Simulation summary

At the r2SCAN+rVV10 level, SnTaO₂F₃ (P-1) shows a net spin moment of 0.00 Bohr magnetons per atom.
According to r²SCAN, TiFe₃N (P4/mmm) has a net spin moment of 1.53 Bohr magnetons per atom.
At the r²SCAN level, MgFeBeH₆ (P4/n) shows a net spin moment of 0.00 Bohr magnetons per atom.
At the r2SCAN+D4 level, Se3Br2 (C2/m) shows a net spin moment of 0.00 Bohr magnetons per atom.
According to r2SCAN+U+rVV10, BaMn₂O₄ (Ama2) has a net spin moment of 0.00 Bohr magnetons per atom.
According to GGA-PBE, sodium hydrosulfide (P4/nmm) has a net spin moment of 0.00 Bohr magnetons per atom.
At the r2SCAN+rVV10 level, Cu₂Fe₂S₃ (Cmcm) shows a net spin moment of 0.00 Bohr magnetons per atom.
At the r²SCAN level, Cs₂Be₂O₃ (P2₁/c) shows a net spin moment of 0.00 Bohr magnetons per atom.
At the r2SCAN+rVV10 level, BaInSe2Br (C2221) shows a net spin moment of 0.00 Bohr magnetons per atom.
At the r²SCAN level, Sr₄Ni₂V₂O₁₁ (R32) shows a net spin moment of 0.00 Bohr magnetons per atom.
At the r²SCAN level, K3Hg2Sc3O8 (P-1) shows a net spin moment of 0.00 Bohr magnetons per atom.
At the PBE0 level, LuInF₆ (Fm-3m) shows a net spin moment of 0.00 Bohr magnetons per atom.
According to r2SCAN+rVV10, Cs2CrSiN4 (F-43m) has a net spin moment of 0.00 Bohr magnetons per atom.
According to r2SCAN+rVV10, Sr₂H₃Cl (P-3m1) has a net spin moment of 0.00 Bohr magnetons per atom.
At the r2SCANh level, NiAs-type MnSe (P63/mmc) shows a net spin moment of 0.00 Bohr magnetons per atom.
According to GGA-PBE, Cr(SO₄)(OH) (C2/c) has a net spin moment of 0.00 Bohr magnetons per atom.